First-principles data

According to r2SCAN+rVV10, the Y2NiSb2(100) surface in I-42d (no spin) has a work function Φ of 3.73 eV.
According to r2SCAN, the Mg12Zn7Al2(0001) surface in P-3 has a work function Φ of 3.86 eV.
According to r2SCAN, the PtGaAl(01-12) surface in R-3m has a work function Φ of 4.24 eV.
At the r2SCAN level, the ScCu(100) surface in Cmcm shows a work function Φ of 3.46 eV.
At the r2SCAN level, the (121) surface of Nb3Co2NiSi3 in Pnma shows a work function Φ of 4.49 eV.
At the r2SCAN level, the Heusler Co2MnSb(311) surface shows a work function Φ of 4.17 eV.
At the r2SCAN+rVV10 level, the RuOsP4(110) surface in P2/m shows a work function Φ of 5.07 eV.
According to r2SCAN, the Mg3BeGa5(0001) surface in P321 has a work function Φ of 3.50 eV.